Formula & Case & Theory & Remark & Result \\
\hline
(111) surface of germanium with one H atop every top-layer Ge atom & etch step (*Ge)3Ge(CH3) + HCl(g) → (*Ge)2GeCl(CH3) + *GeH (HCl breaking the Ge-Ge back bond), 1.25 nm² supercell & rev-vdW-DF2//r2SCAN+rVV10 & r2SCAN+rVV10 missed its lab check on barriers; a lower path may exist & ΔE‡ relative to the adsorbed state 1.65 eV; transition-state energy relative to the separated reactants 1.49 eV; reverse activation energy 1.02 eV; max_(i<j) (E_j − E_i) along the reaction path 1.65 eV \\
bixbyite-structured Y2O3 (111) surface without adsorbates & etch step CH2F2(g) → CH2F (on 1 O and 1 Y) + F (on 3 Y) (CH2F2 breaking its C-F bond), cell area 1.94 nm² & r2SCAN+rVV10 & not checked against measurements & intrinsic activation barrier (referenced to the adsorbed reactants) 1.58 eV; transition-state energy relative to the separated reactants 0.68 eV; reverse activation energy 4.07 eV \\
α-cristobalite SiO2(101) with a single-silanol surface concentration of 4.9 × 10¹⁴ cm⁻² & reaction Ge-O-H* + SiMe3(NMe2) → Ge-O-SiMe3* + HNMe2 (next cycle's ligand exchange; following O-H* + GeCl4 → O-GeCl3* + HCl and then O-GeCl3* + H2O → O-GeCl2(OH)* + HCl and then O-GeCl2(OH)* + H2O → O-GeCl(OH)2* + HCl and then O-GeCl(OH)2* + H2O → O-Ge(OH)3* + HCl; the grafted Ge is bonded to one O of the surface), cell area 1.63 nm² & rev-vdW-DF2//r2SCAN+rVV10 & r2SCAN+rVV10 missed its lab check on barriers & transition-state energy above the adsorbed reactants 0.54 eV; transition-state energy relative to the separated reactants -0.41 eV; reverse activation energy relative to the adsorbed products 0.85 eV \\
diamond(111), with one H on each top C atom & etch step (*C)3CH + CF3(g) → (*C)3C• + CHF3(g) (CF3• taking H), 0.88 nm² cell & HSE06-D3(BJ)//r2SCAN+rVV10 with a CCSD(T) cluster correction & this method missed its lab check on barriers; semilocal DFT tends to lower or remove radicals' barriers & intrinsic activation barrier (referenced to the adsorbed reactants) 0.43 eV; transition-state energy relative to the separated reactants 0.29 eV; reverse activation energy relative to the adsorbed products 0.78 eV; overall E_a (max. rise from any state to a later one, incl. desorption) 0.43 eV \\
a-Ta2O5 with 4.7 OH/nm² & reaction O-Zr(NEtMe)3* + H2O → O-Zr(NEtMe)2(OH)* + HNEtMe (co-reactant's ligand exchange; following O-H* + Zr(NEtMe)4 → O-Zr(NEtMe)3* + HNEtMe; the grafted Zr is bonded to one O and one OH of the surface), 1.27 nm² supercell & rev-vdW-DF2//r2SCAN+rVV10 & r2SCAN+rVV10 missed its lab check on barriers; a barrierless path may exist; a higher saddle may lie on the way; a lower path may exist; one patch of a glass that a learned potential made; other bonds change too; the saddle covers only a later part of the step & energy barrier measured from the start of the path 0.00 eV; transition-state energy relative to the separated reactants -1.01 eV \\
slab of AlN(10-10) with one NH2 adsorbed at each top-layer Al site and one H at each top-layer N site & etch step *Al + *NH2 + HCl(g) → *Al-Cl + NH3(g) (HCl turning NH2 into NH3; once the site has reacted with 1 HCl), cell area 0.93 nm² & RPBE//r2SCAN+rVV10 & not checked against measurements; includes the relief of any strain from the step before; no saddle was found & intrinsic activation barrier (referenced to the adsorbed reactants) 3.47 eV \\
clean GaAs (110) & reaction AsH2C(CH3)3(g) → AsHC(CH3)3* + H* (dissociative adsorption; AsHC(CH3)3 goes to the Ga atom and H to the As atom) at two top atoms that face each other across a trough (bare Ga and bare As), 1.35 nm² supercell & r2SCAN+rVV10 & this method missed its lab check on barriers & transition-state energy relative to the adsorbed state 0.59 eV; transition-state energy relative to the separated reactants -0.43 eV; reverse activation energy 0.09 eV \\
LaF3(0001) facet & ligand transfer F* + BCl3 → Cl* + BFCl2, which hands Cl to a top La atom (originally bonded to 9 F; already with 1 Cl in place of as many F), 1.33 nm² supercell & r2SCAN+rVV10 & this method missed its lab check on barriers; a lower path may exist; other bonds change too & ΔE‡ relative to the adsorbed state 0.54 eV; transition-state energy relative to the separated reactants -0.74 eV; reverse activation energy from the adsorbed products 0.41 eV \\